Calculated properties

r2SCAN meta-GGA run on SrPt3As in #107 finished: volume-normalized absorption cross section of a small nanosphere in water (400–700 nm) = 17 μm²/μm³, volume-normalized absorption cross section of a small nanosphere in water (700–1350 nm) = 5.3 μm²/μm³
r²SCAN+U run on Mg2MnMoO6 in P1 finished: electric field gradient V_zz at Mn = 1.18 ×10²¹ V/m², η of the EFG at Mn = 0.99, magnitude of e²qQ/h at the Mn site = 9.45 MHz, highest pure quadrupole resonance frequency of manganese = 2.50 MHz, electric field gradient V_zz at Mo = -2.38 ×10²¹ V/m², η of the EFG at Mo = 0.85